Calculated properties

| Compound | Space group | Case | Theory | Remark | Result |
|---|---|---|---|---|---|
| amorphous Nb2O5 | - | one Kr atom, at one cell's bottleneck, centred 1.54 Å from the nearest atom of the undisturbed glass, closest contact Kr to O 2.62 Å, at the transition state | r2SCAN+rVV10 | a learned potential made the glass; bonds of the glass change; the gas only turns or shifts at the saddle | ω_harm of the guest (highest mode, fixed host) 190 cm-1; 2nd highest harmonic normal-mode frequency of the gas species with the glass network fixed 120 cm-1 |
| hexagonal La2O3 | P-3m1 | Hf on La's site next to Y on La's site, in its lowest form at each charge | DD-r2SCAN | the supercell may bias an open shell's anisotropy; not checked against measurements | formation energy sensitivity to equibiaxial tensile strain in the (001) plane for the defect with charge 0, ∂E_form/∂ε 206 meV/%; rate of change of the formation energy with uniaxial-stress tensile strain along [100], q = 0, lowest value over orientations 3 meV/%; maximum ∂E_form/∂ε over orientations, uniaxial tension along [100] with lateral relaxation, charge state 0 59 meV/% |
| monoclinic ZrO2 | P21/c | La on Zr's site next to interstitial F, charge -2, atom: F with 3 Zr at 2.25 to 2.81 Å, 8 O at 2.38 to 2.87 Å and 1 La at 2.48 Å, part of the defect | r2SCAN ΔSCF | such values missed their lab check, which had only other elements | F 1s binding energy minus that of fluorine substituting for oxygen in charge state +1 -1.87 eV; initial-state term of ΔE_B(F 1s) (reference: F on the O site, defect charge +1) -1.71 eV; final-state relaxation contribution to the F 1s BE shift (reference: F on the O sublattice at charge +1) -0.16 eV |
| corundum (alumina) | - | carbon–gallium complex (C_{O}–Ga_{Al}), charge +3, spin 1/2, about C1 symmetry, nucleus: Ga with 5 O at 1.91 to 2.05 Å and 1 C at 2.12 Å, part of the defect, 2.12 Å from the atom with the most spin | r2SCAN on HSE06 geometries | - | nuclear quadrupole coupling constant (NQCC) of gallium-69 18.8 MHz; spin density integrated over the atom's Voronoi cell 0.031 electrons |
| bixbyite In2O3 | Ia-3 | C on O's site next to Sn on In's site, in its lowest form at each charge | hybrid DFT (HSE06) | the pair may not be bound; the supercell may bias an open shell's anisotropy; not checked against measurements | lowest (most negative or least positive) strain derivative of the formation energy among defect orientations, (001) biaxial tension, charge state +2, Fermi level at the valence band maximum -133 meV/%; (dE_f/dε_∥)_max over orientations, (001) biaxial strain, tension positive, q = +2, E_F = E_VBM 56 meV/%; dE_f/dε for uniaxial stress ∥ [110] (ε > 0 in tension, q = +2, E_F = E_VBM, min. over orientations) -93 meV/%; max. dE_f/dε over orientations (uniaxial stress ∥ [110], tensile ε > 0, q = +2, E_F = E_VBM) 71 meV/% |
| cubic yttrium oxide | Ia-3, no. 206 | hafnium at the yttrium position (Hf_{Y}), charge 0, spin 1/2, on the Y site with 6 O at a mean 2.28 Å, about C1 symmetry, nucleus: O with 1 Hf at 2.06 Å and 3 Y at 2.30 to 2.37 Å, 2.37 Å from the atom with the most spin | hybrid DFT (HSE06) | - | atomic p spin population ρ_p (PAW sphere) 0.010 electrons |
| aqueous conversion of [Ru(C6H4O2)2(OH)(H2O)]²⁻ (octahedral, doublet, ligand bound by 4 phenolic O) to [Ru(C6H4O2)2(OH)(H2O)2]²⁻ (octahedral, doublet, ligand bound by 3 phenolic O) | - | balanced by liquid water; ligand, in any protonation state: catecholate | ωB97M-V/SMD//B3LYP-D4 with no outer waters | not checked against measurements | change in standard Gibbs free energy at 25 °C 36.8 kJ mol⁻¹ |
| barium fluoride | Fm-3m, no. 225 | fluorite phase, (001)[110] shear deformation with the remaining strain components free to relax | DFT (PBEsol) | the same calculation in r2SCAN missed its lab check; in r2SCAN an instability sets in before the peak | theoretical shear strength at the first true-stress peak 4.93 GPa |
| cleavage of the Si–Si bond in the Si cluster model Si(SiH3)(OH)2-SiH3 by aqueous HF2⁻ | - | plus 4 explicit H2O, etchant conc. 1 M, proceeding associatively | ωB97M-V/SMD//B3LYP-D4 | this method missed its lab check | relative electronic energy of the third intermediate, post-cleavage with a new group bonded to the central atom, referenced to the infinitely separated reactants -18.8 kJ mol⁻¹; electronic energy of TS4 relative to separated reactants, 3 H transfers -11.1 kJ mol⁻¹; E_elec(PC) rel. to isolated reactants -164.9 kJ mol⁻¹ |
| water attack on Si(SiH3)3-H (a cluster analogue of silicon) with Si–H bond rupture in aqueous media | - | microsolvated by 4 additional waters, in pure water, associative channel | LC-ωPBE-D3(BJ)/SMD//B3LYP-D4 | this method missed its lab check; the change with temperature is unreliable | log10 of the reaction rate per bond in 1/s from the Eyring equation for pure water at 80 °C -7.5; log10 of the reaction rate per bond in 1/s from the Eyring equation for pure water at 160 °C -5.5 |
| rutile SnO2 | P42/mnm | Sb on Sn's site next to Zn on Sn's site, charge +1, spin 1, about C1 symmetry, nucleus: O with 2 Sn at 2.17 to 2.18 Å and 1 Zn at 2.22 Å, 2.9 Å from the atom with the most spin | r2SCAN on HSE06 geometries | - | ¹⁷O NQCC -11.0 MHz; spin density integrated over the atom's Voronoi cell 0.791 electrons |
| clean monoclinic HfO2(001) surface | - | etch step Br2(g) → Br (on 1 Hf and 1 O) + Br (on 2 Hf), with the surface's Hf-O formed, and Hf-O parted (Br2 breaking its Br-Br bond), lateral cell area of 1.06 nm² | rev-vdW-DF2//r2SCAN+rVV10 | not checked against measurements; the surface is metastable, as it has a lower form | pre-reaction adsorption energy, negative for a bound state -1.35 eV; energy change from the separated reactants to the product -1.15 eV |
| MgZnO2:Mo (space group Pmc2₁) with Mo substituting 12.5% of Mg, [Mo_Mg] = 2.6×10²¹ cm⁻³ | - | ordered alloy, periodic array of neutral dopants, at the undoped r2SCAN lattice, site symmetry 1, no spin-orbit coupling | LAK on r2SCAN geometries | not checked against measurements; the host is distorted throughout the cell; another form is close in energy, and other methods may prefer it | host-core-aligned shift of the valence band maximum (VBM) with doping -0.080 eV; spectral weight retained by the valence band edge 70 %; Mo character at the top of the valence band 0.5 %; valence band edge spin splitting (minority minus majority) 0.021 eV |
| copper dialuminide | I4/mcm, no. 140 | Si randomly substituted for Al, Al-site fraction 9%, overall site fraction 6.2/100, no phonons, direction-averaged | LDA + Kubo-Greenwood on PBEsol geometries | - | ρ_res 7.4 uOhm cm; specific residual resistivity of the defects ρ_0/c 1.2 μΩ cm per % of sites |
| AlN(10-10) with 1 ML NH2 atop surface Al and 1 ML H atop surface N (one per site) | - | band of the symmetric N-H stretch of weakly hydrogen-bonded NH2 bonded to Hf (one mode per cell) at the reacting site before the step N-H* + N-Hf(NH2)3* → (N)2Hf(NH2)2* + NH3 (earlier: HfCl4 binds at N-H and loses Cl as HCl, then NH3 replaces the grafted group's Cl with NH2, releasing HCl (three times)), lateral cell size 0.9 nm² | r2SCAN+rVV10 | not checked against measurements | absolute IR intensity A per cell (E-field perpendicular to the surface) 0.3 km/mol |
| anatase titanium dioxide | I4_1/amd, no. 141 | yttrium at the titanium position (Y_{Ti}) | hybrid DFT (HSE06) | a further charge may be stable; not checked against measurements | lowest stable defect charge state -1 e |
| Ga-Zn-O in the amorphous phase (Ga:Zn at. ratio 1:1) | - | Ga atom (neighbours O at 1.80, 1.83 and 1.89 Å; H at 1.65 Å; nearest metal Zn at 3.11 Å; 1.65 Å from the defect) at an O vacancy holding one H (charge -1; as H on metal; the missing O was bonded to 2 Ga and 2 Zn; nearest metals Ga at 1.7 Å, Zn at 2.1 Å, Ga at 2.3 Å, Zn at 2.4 Å and Zn at 2.8 Å) | HSE06 on r2SCAN geometries | such values missed their lab check; a learned potential made the glass; it may ionize in a larger cell; metals trap two of the electrons | C_Q (e²qQ/h) of ⁷¹Ga 19.0 MHz; η (EFG) 0.66 |
| gas-phase dissociative electron attachment e⁻ + AlMe(acac) → Al(acac)⁻ + CH3 | - | acac: acetylacetonato | CCSD(T)//ωB97X-D3(BJ) | not checked against measurements | 0 K thermochemical limit for the reaction 1.16 eV |
| Sc-doped polar orthorhombic Hf0.75Zr0.25O2 (Pca2₁) with Sc on 12.5% of cation sites and charge-compensating vacancies on 3.12% of O sites | - | 0 GPa, Hf21Zr7Sc4O62 quasirandom supercell, single configuration | DFT (LDA) | not checked against measurements | lattice parameter a 5.134 Å; b 4.998 Å; unit-cell edge c 5.025 Å |
| Ge_Si in the vicinity of the Si4O5N2/Si(001) interface | - | distance to interface 2 = 1.4 Å, in a-Si4O5N2, nearest neighbors 1 × N, 3 × O | hybrid DFT (HSE06) | one site in one model | total spin magnetic moment (q = 0) 0.00 Bohr magnetons; distance from the Ge atom to its nearest bonded neighbor, O, in the 0 charge state 1.751 Å; IAO partial charge on Ge (charge state 0) 1.17 e |
| doubly H-occupied O vacancy in amorphous indium gallium zinc oxide (In:Ga:Zn = 1:4:1) | - | site average | DD-PBE0 + transition-state theory with r2SCAN prefactors | a learned potential made the glass; not checked against measurements | log₁₀ Γ (Γ in s⁻¹), minimum-barrier H hop between metal sites, charge 0, T = 100 °C 1.0 |
| cubic CeO2 | - | Bi on Ce's site | DFT (r2SCAN) | - | nearest-neighbour distance d_NN of Bi (neighbour: O), charge +1 2.27 Å; Bi displacement from the ideal lattice site, charge state +1 0.01 Å |
| Al/V co-doped tetragonal ZrO2 (P42/nmc) with 3.12% Al and 3.12% V on the cation sites | - | 0 GPa, Zr30AlVO64 quasirandom supercell, single configuration | hybrid DFT (HSE06) | not checked against measurements | mean optical dielectric constant 4.72 |
| cleavage of Si3H8* into SiH3SiH2SiH2* + H* on a TaSi2(10-12) slab terminated by Si and pre-covered by 7.9 CH3O per nm² | - | simulation cell of 1.53 nm² in the surface plane | harmonic transition-state theory on RPBE//rev-vdW-DF2 | the layer has a lower arrangement that the search missed; the surface itself rearranges; counts from the reactant's rearranged layer; the top may be too high, as its layer is in a higher form than the reactant's; the search may have missed a lower arrangement of the layer; may include a further rebuilding of the surface; getting through the layer probably has a higher barrier | common logarithm of the reaction probability per surface collision from the gas phase at 300 °C, layer blocking not included -28.3 |
| wurtzite ZnO:Na (8.33% of cation sites) with compensating O vacancies (4.17% of O sites) | - | 0 GPa, Zn44Na4O46 quasirandom supercell, single configuration | DFT (PBEsol) | not checked against measurements; the gap is narrow, which makes responses unsure | k_t^2 7.3 % |
| TiSi2O6 in the amorphous state | - | one Kr atom, at one cell's bottleneck, in a ring of 3 Ti, 4 Si and 7 O atoms, centred 2.19 Å from the nearest atom of the undisturbed glass, closest contact Kr to O 2.66 Å | r2SCAN+rVV10 | a learned potential made the glass | jump length across the barrier 6.5 Å; largest shift in position of a glass atom from before to after the hop 0.8 Å; single-hop migration barrier from the shallower site (coarser settings) 1.36 eV; barrier height of that single hop above the lower of its two minima, at coarser numerical settings 1.58 eV |
| hydrogen-terminated silicon (110) with one Si-H bond per top-layer atom | - | etch step (*Si)Si(OH)3 + H2O(g) + NH3(g) → *SiH + NH3(g) + Si(OH)4(g) (H2O breaking the last Si-Si back bond, with NH3 as the proton's relay; once the site has reacted with 2 H2O), periodic slab with a lateral area of 1.25 nm² | rev-vdW-DF2//r2SCAN+rVV10 | r2SCAN+rVV10 missed its lab check on barriers; a higher saddle may lie on the way; may include the relief of strain in an etched pit; the saddle covers only a later part of the step; the saddle covers only part of the step | activation energy of the reverse reaction starting from the adsorbed products 2.16 eV |
| surface reaction HCl(ads) → Cl(ads) + H(ads) on tetragonal WSi2(112) (Si-terminated, F precoverage 12.1 nm⁻²) | - | simulation cell of 1.24 nm² in the surface plane | harmonic transition-state theory on rev-vdW-DF2 | this method missed its lab check on clean surfaces' barriers; the surface itself rearranges; the layer rearranges into a higher form than its reference, and a lower one may exist; the layer has a lower arrangement that the search missed; the search may have missed a lower arrangement of the layer; may include a further rebuilding of the surface; the saddle is mainly another motion than the bond's breaking | lg(k_rev/s⁻¹) at 300 °C, site-normalised, unit coverages -2.2 |
| hydroxylated α-cristobalite SiO2(101) (single silanols, 4.9 OH/nm²) | - | Cl atom (in Cl3HTa; bonded to Ta; Cl-Ta 2.25 Å) of the adsorbed product of the step O-TaCl4* + SiH4 → O-TaHCl3* + SiH3Cl (earlier: TaCl5 binds at O-H and loses Cl as HCl), surface coverage 0.61 nm⁻² | r2SCAN ΔSCF on r2SCAN+rVV10 geometries | not checked against measurements; the product may have lower forms | Cl 2p3/2 binding energy shift with respect to the mean Cl bonded to Ta in the free TaCl5 molecule (5 atoms) -0.28 eV; initial-state contribution to the Cl 2p3/2 core-level shift relative to Cl bonded to Ta in gaseous TaCl5, a mean over 5 such atoms 0.19 eV; CLS_FS of Cl 2p3/2 with respect to Cl bonded to Ta in gaseous TaCl5, a mean over 5 such atoms -0.47 eV |
| ordered Ga0.5Al0.5Sb | P-4m2, no. 115 | magnesium interstitial (Mg_{i}), alloy with an ordered atomic arrangement | r2SCAN+rVV10 with HSE06 band edges | a lower state may be missing; the guest may have taken a host atom's site; spin-orbit coupling matters here, and is left out | (+2/0) defect level above the top of the valence band 0.53 eV; (+2/0) defect level below the bottom of the conduction band 0.56 eV |
| hydrogen-terminated germanium (110) with one Ge-H bond per top-layer atom | - | etch step (*Ge)(*GeH)2Ge• + SF4(g) → (*Ge)(*GeH)2GeF + SF3(g) (the dangling bond taking F from SF4), periodic slab with a lateral area of 1.36 nm² | HSE06-D3(BJ)//r2SCAN+rVV10 | not checked against measurements; a structure isn't fully relaxed; its electronic state is in doubt | desorption energy of the gas-phase product 0.25 eV |
| bare WC(0001), ending in W | - | ordered monolayer of the phosphonic acid C12H27O3P (R-PO(OH)2 → RPO3H* + ½ H2, R = dodecyl), surface density 3.42 molecules per nm², 1 in each cell | rev-vdW-DF2 | this kind of calculation missed its lab check; such tilts were far too large | polar angle of the tail axis measured from the substrate normal 53 deg |